{"compound": "clean RuAl(110)", "system": "surface Ru atom (bonded to 6 Al and 4 Ru, and to Cl of the adsorbate; 0.1 Å above the adsorbate-free surface's top heavy atom; one of 4 alike) beside intact adsorbed WCl6, adsorbed at an areal density of 1.00/nm²", "method": "RPBE ΔSCF on r2SCAN+rVV10 geometries", "remark": "its lab check passed, but had no case like this; at best metastable, as a reacted form is lower", "Ru 3d5/2 CLS relative to the substrate component [eV]": -0.08}